Calculated properties

At the r²SCAN+SOC level, N-site C in tetragonal Ca$_{2}$PtAuN in P4/mmm, tetragonal (1 in 8) shows a density of electronic states g(E) within roughly 0.4 eV on either side of the Fermi level of 0.381 states/eV per atom.

According to HSE06, a neutral Te vacancy (5-fold site) in Sc2Te3 in P-1 (30-atom cell) (remark: doubtful: the moment doesn't fit the electron count, so bands are partly filled on this k-mesh) has a theoretical widest gap in the density of states around E$_{F}$ of 0.712 eV, a theoretical gap between the highest occupied and lowest unoccupied levels of 0.000 eV, a cell spin magnetic moment of 1 μ_B and a maximum spin magnetic moment on a single atom of 0.128 μ_B.

At the r²SCAN level, the (100) facet of tetragonal BaRuIrAs$_{2}$ in I$\bar{4}$m2, tetragonal (8.2 Å film) shows a WF of 3.87 eV.

According to LDA, neutral antisite Hf on the Nb sublattice in trigonal HfNbTe$_{4}$ in P$\bar{3}$m1, trigonal (24-atom cell, from the pure elements) (remark: doubtful: it includes the strain energy of another functional's geometry) has an E$_{f}$ of -1.31 eV.